DFT results

a single Ru adatom on bare AlN(10-10) by transition-state theory on r²SCAN+rVV10 (remark: this method missed its lab check on barriers; functionals disagree on its spin) → rate constant k_hop(25 °C) per path, second easiest direction 6.8e-07 s⁻¹, rate constant k_hop(100 °C) per path, second easiest direction 0.0033 s⁻¹, rate constant k_hop(250 °C) per path, second easiest direction 52 s⁻¹, rate constant k_hop(400 °C) per path, second easiest direction 11000 s⁻¹
anatase-phase TiO2, -3% biaxially strained (101) film, C2/m structure, axes as in the parent anatase cell by DFT-LDA (remark: the same calculation in r2SCAN+rVV10 missed its lab check; r2SCAN+rVV10 missed a lab check of how strain shifts anatase's soft mode) → soft-mode frequency ωs in the a direction 220 cm⁻¹, polar soft-mode frequency ωSM along b 287 cm⁻¹, ω_soft (E ∥ c) 374 cm⁻¹, soft-mode fraction of the ionic dielectric constant along a 0.80, proportion of the ionic dielectric response along b arising from the soft phonon 0.52, relative contribution of the soft mode to the lattice dielectric constant along c 0.91
reduced-density amorphous InGaZnO4 (ρ = 4.75 g cm⁻³), Ga atom (bonded to 4 O; 3.91 Å from the defect) at an O vacancy holding one H (charge +1; as H on metal; the missing O was bonded to 3 In; nearest metals In at 2.2 Å, In at 2.2 Å, In at 3.0 Å, Zn at 3.2 Å and In at 3.7 Å) by r²SCAN (remark: such values missed their lab check; a learned potential made the glass) → ⁷¹Ga quadrupolar coupling constant C_Q 18.7 MHz, quadrupole asymmetry parameter η 0.41
diffusion of subsurface H toward the Pd(111) surface, 1.7 H/nm², most stable site at 2.15–4.3 Å depth → most stable site at depth ≤ 2.15 Å by RPBE on rescaled rev-vdW-DF2 geometries → Ea (overall, without ZPE) 0.14 eV
bare Ru(0001), MoCl5 adsorbed on a full inhibitor layer of aniline (bound by aniline → C6H6N* + ½ H2; 1.9 per nm²), less one molecule per cell,, 1.57 nm² cell, gas at 10 Pa by transition-state theory on optB88-vdW//r²SCAN+rVV10 (remark: not checked against measurements; with estimated vibrations) → log10(θ) at adsorption-desorption equilibrium for the intact molecule, 400 °C, reactions ignored 0.0
Sc-doped polar orthorhombic ZrO2 (Pca2₁) with Sc on 6.25% of cation sites and charge-compensating vacancies on 1.56% of O sites, (001) film, in-plane biaxial strain +3%, a single quasi-random Zr30Sc2O63 configuration by r²SCAN+rVV10 (remark: not checked against measurements) → tr(ε^S)/3 (static, relative) 28.7, static dielectric constant perpendicular to the film plane at constant strain 30.3, ε∞ (mean) 4.98, εa at fixed strain (static, long axis) 22.3, constant-strain static dielectric constant, b-axis component 33.5, ε33^S (static, polar axis c) 30.3
cubic RhAl (rhodium aluminide) (Pm-3m, #221), freestanding 1.8-nm-thick (111)-oriented thin film, thickness 21 atomic layers, two Al-terminated surfaces, T = 300 K, I ∥ [1-21] by PBEsol + non-self-consistent spin-orbit coupling on rescaled r²SCAN geometries (remark: not checked against measurements) → width-normalised Sharvin conductance GSh/W 10.6 G₀/nm, specific ballistic conductance Gb/A 0.456 ×10¹⁵ S/m², ballistic conductance per unit area normalised by its bulk value 1.05, bulk-normalized conductivity (CRTA, same τ as bulk) 0.792
aqueous-phase reaction of HF with SiH3–OSiH3 (hydrogen silsesquioxane cluster model) that breaks the Si–O bond, 3 extra explicit H2O, [etchant] = 1 M, associative pathway by ωB97M-V/SMD//B3LYP-D4 (remark: this method missed its lab check) → in vacuo electronic energy contribution to the free energy of activation at 25 °C 38.6 kJ/mol, implicit solvation contribution to the free energy barrier at 25 °C -44.6 kJ/mol, ZPE correction to the activation free energy at 25 °C 10.2 kJ/mol, thermal enthalpy contribution to ΔG‡ at 25 °C -0.8 kJ/mol, −TΔS contribution to ΔG‡ at 25 °C 49.0 kJ/mol
initially bare NiAl(110), after adsorbing 1.1 O per nm², reaction O(g) → O(surface), 0.92 nm² cell by rev-vdW-DF2//r²SCAN+rVV10 (remark: r2SCAN+rVV10 missed its lab check) → avg. reaction energy, zero to current coverage -6.26 eV
reaction of adsorbed C6H6 with adsorbed O to form adsorbed cyclic CCHCHCHCHCH and adsorbed OH on Mo(111) by optB88-vdW//rev-vdW-DF2 (remark: not checked against measurements) → reaction energy E_rxn, non-interacting separate adsorbates 0.76 eV
rutile TiO2 with 1 Ba for Ti and 2 F for O in 8 formula units, lowest arrangement found, stress-free, space group Imm2 by HSE06 on r²SCAN+rVV10 geometries (remark: not checked against measurements; the rutile cell is partly reconstructed) → calculated electronic band gap 4.07 eV
aqueous equilibrium [SnCl3]⁻ + Cl⁻ ⇌ [SnCl4]²⁻ by PBE0-D3(BJ)/SMD//B3LYP-D4 with no outer waters (remark: the same calculation in ωB97M-V/SMD missed its lab check; the method's mean absolute error on like measurements is 8.8 log units) → base-10 logarithm of the binding constant K at 25 °C -1.9
amorphous In-Ga-Zn-O (In:Ga:Zn = 1:3:6), Ga atom (neighbours O at 1.81, 1.84 and 1.90 Å; nearest metal Ga at 2.73 Å; 1.64 Å from the defect) with the most spin in its sphere at an O vacancy (charge +1; the missing O was bonded to 2 Ga and 1 Zn; nearest metals Ga at 1.6 Å, Ga at 1.8 Å, Zn at 2.5 Å, Ga at 3.4 Å and Zn at 3.5 Å) by HSE06 on r²SCAN geometries (remark: not checked against measurements; a learned potential made the glass; this method's Ga and In couplings were 30 to 70% too small in two measured radicals; the isotropic part lacks core polarization; this form is never the stable one in HSE06) → Fermi contact term of the ⁶⁹Ga nucleus 977 MHz, ⁶⁹Ga principal hyperfine coupling (smallest in magnitude) 909 MHz, principal ⁶⁹Ga HFCC (middle in magnitude) 912 MHz, ⁶⁹Ga HFC tensor principal value of greatest magnitude 1110 MHz
inward diffusion of O at the Ni-terminated δ-Ni2Si(100) surface, axes b < a < c, the most weakly bound atom of an adsorbed layer of 5.7 O atoms/nm² (3 per cell), with the others left on the surface, from its most stable site up to 2.15 Å deep to that 2.15 to 4.3 Å deep by r²SCAN+rVV10 on rescaled rev-vdW-DF2 geometries (remark: not checked against measurements; a whole plane shifted sideways, so it may depend on the slab's size) → Ea (overall, without ZPE) 2.52 eV
an isolated pair of neutral Ne and Al atoms, lowest electronic state found, relative to the separate atoms by scalar-relativistic r²SCAN (remark: not checked against measurements) → interatomic potential at 0.4 Å 633.8 eV, interatomic potential at 0.45 Å 466.1 eV, interatomic potential at 0.5 Å 354.5 eV, interatomic potential at 0.6 Å 225.9 eV, interatomic potential at 0.7 Å 148.8 eV, interatomic potential at 0.8 Å 88.31 eV
a-SiOCN (11 at.% H, Si40O40N18C10H14 supercell), reaction Si-N + NH3 → Si-NH2 + H-N of one molecule with one Si-N bond, at one 1.77 Å bond picked as typical, with the attacked Si bonded to 1 O, 2 N and 1 C, and the leaving N to 3 Si at angles of 107° and 122° to the bond, before the molecule comes by r²SCAN+rVV10 (remark: the glass is a bond-switching model) → net atomic charge on the attacked Si (Bader) 3.03 e, AIM charge on the departing nitrogen atom -2.31 e
SiO2 (silica), silicon recoil atom, alpha-quartz phase, 4 bonds to oxygen, simulation cell of 180 atoms at 0 K, initial velocity roughly 3° from straight at a bond partner, 3° from head-on to a bonded neighbour and 109° from c, O atom 1.6 Å forward along the launch line and 0.1 Å off it, one run with recoil energy 29.7 eV by HSE06 on r²SCAN geometries (remark: not checked against measurements) → stored energy of the relaxed damage 9.48 eV
m-phase ZrO2 (P21/c) with a germanium content of 3.12% of all cations, stress-free, Zr31GeO64 SQS supercell, one configuration by r²SCAN+rVV10 (remark: not checked against measurements) → calculated electronic band gap (counting any defect levels) 4.01 eV
OH-terminated m-HfO2(-111) (terminal OH: 2.3 nm⁻², bridging OH: 2.3 nm⁻²), intact adsorbed BuOH, adsorbed at an areal density of 0.76/nm² by r²SCAN on r²SCAN+rVV10 geometries → E_vac(with adsorbate) − E_vac(without adsorbate) -0.62 eV
W (Im-3m), free-standing 1.75 nm thick (100) film, 11 atomic layers, 300 K, current along [001], by projection on atomic spheres by r²SCAN → relative contribution of atomic layer 1 from the top to the ballistic conductance 24.9 %, relative contribution of atomic layer 2 from the top to the ballistic conductance 4.6 %, relative contribution of atomic layer 3 from the top to the ballistic conductance 8.7 %, relative contribution of atomic layer 4 from the top to the ballistic conductance 4.2 %, relative contribution of atomic layer 5 from the top to the ballistic conductance 5.4 %, relative contribution of atomic layer 6 from the top to the ballistic conductance 4.5 %
HBr* on Al-terminated Al3Ti(110) by RPBE//rev-vdW-DF2 (remark: the same calculation in rev-vdW-DF2 missed its lab check) → adsorption energy ΔE_ads (exothermic negative) -0.01 eV
amorphous In-Ga-Zn-O (In:Ga:Zn = 2:1:1), O atom (bonded to 3 In and 1 Ga; 3.84 Å from the defect) at interstitial H (charge -1; as H on metal; nearest metals Ga at 1.6 Å, In at 2.1 Å, Ga at 2.9 Å, Ga at 3.3 Å and Ga at 3.7 Å) by HSE06 on r²SCAN geometries (remark: such values missed their lab check; a learned potential made the glass; usually not the lowest form at this charge; includes a lasting rearrangement of the glass) → ¹⁷O NMR quadrupolar coupling parameter C_Q 2.89 MHz
polar Pca2₁ ZrO2 with cation-site fractions of 3.12% In and 3.12% Nb, zero stress, single Zr30InNbO64 SQS, homogeneous polarization switching via the tetragonal phase by r²SCAN+rVV10 (remark: this method missed its lab check; real films switch at far lower fields) → Ec,int from the path's maximum slope, forward direction 10.2 MV/cm, intrinsic coercive field from the maximum slope of the switching path, backward 10.5 MV/cm
amorphous In2O3, O atom (bonded to 5 In; to 4 In without the defect; 2.83 Å from the defect) at an O vacancy (charge +2; the missing O was bonded to 4 In; nearest metals In at 2.1 Å, In at 2.2 Å, In at 2.3 Å, In at 2.7 Å and In at 3.5 Å) by HSE06 on r²SCAN geometries (remark: such values missed their lab check; a learned potential made the glass; the structure isn't a minimum in HSE06; includes a lasting rearrangement of the glass) → ¹⁷O NMR quadrupolar coupling parameter C_Q -1.56 MHz
amorphous Si3N4 with 4.3×10¹⁴ cm⁻² NH2 and 4.3×10¹⁴ cm⁻² NH, reaction Mo(CO)6 → MoC6O6(NH2)* (in which the surface's Si-N bond parts, with what it took from the surface in brackets) at a full inhibitor layer of benzenethiol (bound by PhSH + NH2* → C6H5S* + NH3; 3.4 per nm²), lateral cell area 1.16 nm², under 10 Pa of gas by transition-state theory on HSE06-D3(BJ)//r²SCAN+rVV10 (remark: not checked against measurements; its edge-sharing tetrahedra may be unusually reactive; one patch of a glass that a learned potential made; the slab has a lower form; with estimated vibrations) → log10 of the surface reaction rate constant relative to the adsorbed state, k in s⁻¹, T = 250 °C -16.5
gas-phase reaction In(OEt)3 → In(OEt)2 + OEt by ωB97M-V//PBE0-D3(BJ) (remark: not checked against measurements) → bond dissociation enthalpy at 298 K 286.6 kJ/mol, free energy change ΔG for the reaction at 298 K, 1 bar 229 kJ/mol, free energy change ΔG for the reaction at 500 K, 1 bar 188 kJ/mol, free energy change ΔG for the reaction at 700 K, 1 bar 147 kJ/mol
tetragonal YNi2Ge2 (I4/mmm, #139) by RPBE (remark: not checked against measurements) → Fermi surface area (both spin channels included) 26.7 Å⁻², Fermi velocity averaged over the Fermi surface 5.05 ×10⁵ m/s, N(EF) 0.674 states/(eV atom)
Sc-doped AlN in the planar-constrained layered hexagonal phase (25% overall cation substitution, dopants only in every other (0001) plane), fully relaxed Al36Sc12N48 supercell by r²SCAN+rVV10 (remark: not checked against measurements) → relative energy (wurtzite phase = 0) 130.5 meV per formula unit
bare monoclinic ZrO2(-111), surface O atom (bonded to 3 Zr, and to Hf of the adsorbate; 0.4 Å below the adsorbate-free surface's top heavy atom) beside intact adsorbed HfCl4, coverage 0.75 per nm² by r²SCAN on r²SCAN+rVV10 geometries (remark: partly dissociated, with a bond stretched by over 18%) → Bader atomic charge q(O) in the electronic ground state -1.33 e, final-state partial charge on O from Bader analysis, including the charge of the core hole -0.83 e
cleavage of the Ge–O bond in Ge(OH)3-OH by aqueous HF, 3 extra explicit H2O, [etchant] = 1 M, associative pathway by PBE0-D3(BJ)/SMD//B3LYP-D4 (remark: this method missed its lab check) → relative Gibbs energy of the post-reaction complex (25 °C, separated reactants as zero) 4.0 kJ/mol
Cl on S's site near the interface of amorphous HfO2 on monolayer MoS2, 1.3 Å into the monolayer MoS2 from interface 1 by HSE06+D3(BJ) (remark: one site in one model; a lower electronic state wasn't relaxed; includes a wider rearrangement of the stack; a broken-symmetry spin state; its depth differs with its charge; this method missed its lab check) → (-2/-3) charge transition level above the VBM of monolayer MoS2 1.95 eV
w-CoO(0001) with a bridging OH density of 5.7 × 10¹⁴ cm⁻² (Co native oxide model), reaction Ru(tmm)(CO)3 → C7H5O3Ru* + H* (by C-H scission, and then H2O leaves to the gas; Ru(tmm)(CO)3 = tricarbonyl(trimethylenemethane)ruthenium) at a full inhibitor layer of acetylacetone (enol) (bound by Hacac + OH* → C5H7O2* + H2O; 2.8 per nm²), less one molecule per cell,, 1.40 nm² periodic slab model by r²SCAN+rVV10 (remark: an unconfirmed saddle; other bonds change too) → H–O distance of the forming or breaking bond in the activated complex 1.23 angstrom, C–Co distance of the forming or breaking bond in the activated complex 2.12 angstrom, C–H distance of the forming or breaking bond in the activated complex 1.43 angstrom, O–Co distance of the forming or breaking bond in the activated complex 2.90 angstrom